Calculated properties

At the r2SCAN+rVV10 with HSE06 band edges level, Fm-3m BaS(100)/I4_1/amd ZrSiO4(110) shows a valence band offset ΔEv (positive if lower in the substrate) of 3.93 eV and a conduction band offset ΔEc (positive if lower in the substrate) of 0.509 eV. According to r2SCAN+rVV10, an Immm V3B4(001)/F-43m GaAs(110) stack has a shortest interatomic distance across the interface of 2.37 Å and an interface dipole Δ of -0.307 eV. At the r2SCAN+rVV10 with HSE06 band edges level, R-3m Al4C3(0001)/F-43m BP(111)A, lattice match 2 shows a valence band offset ΔEv (positive if lower in the substrate) of -0.476 eV and a conduction band offset ΔEc (positive if lower in the substrate) of -0.283 eV. According to r2SCAN+rVV10, I4/m Nb4N5(001) on P213 RuGe(100) (remark: this method failed a lab check: work of separation) has a work of interfacial separation of 2.04 J/m². At the r2SCAN+rVV10 level, Pnma NiGe(101) on Immm Sr2PdO3(001) (remark: this method failed a lab check: work of separation) shows a work of interfacial separation of 1.23 J/m². At the r2SCAN+rVV10 level, I4/mmm BaO2(110) on R-3c Al2O3(01-12) shows a work of interfacial separation of 1.10 J/m², a shortest interatomic distance across the interface of 1.84 Å and an interface dipole Δ of -2.66 eV. At the r2SCAN+rVV10 level, a P6_3/mmc V2AlC(0001)/Cmcm NbB(001) stack shows a work of interfacial separation of 4.54 J/m², a shortest interatomic distance across the interface of 2.16 Å and a contact potential of 1.44 eV. According to HSE06+SOC, Al0.125Ga0.875N/In0.0625Ga0.9375N on GaN(0001) has a conduction band offset ΔEc (positive if lower in the first layer) of -0.316 eV, a theoretical bandgap of the first layer of 3.47 eV and a theoretical bandgap of the second layer of 2.96 eV. According to r2SCAN+rVV10, an I4/mcm V5Si3(101)/Pmmn Cu3Al(100) stack has a work of interfacial separation of 3.37 J/m², a shortest interatomic distance across the interface of 2.35 Å and a contact potential of -0.651 eV. At the r2SCAN with HSE06 band edges level, Ca on InAs(110) (remark: this method failed a lab check: a barrier's change between two contacts on one III–V crystal; this method failed a lab check: a barrier's change between two nitrides or other such compounds on Si or Ge) shows an n-type Schottky barrier height of -0.352 eV and a p-type Schottky barrier height of 0.601 eV. According to r2SCAN+rVV10, a Pnnm RuAs2(010)/I-42d ZnCN2(110) stack, lattice match 2 has a work of interfacial separation of 0.513 J/m², a shortest interatomic distance across the interface of 2.01 Å and an interface dipole Δ of -0.321 eV. According to r2SCAN+rVV10, Fdd2 Y3Ge5(011) on I-42d CdSnP2(100) has a shortest interatomic distance across the interface of 2.33 Å and an interface dipole Δ of -1.38 eV.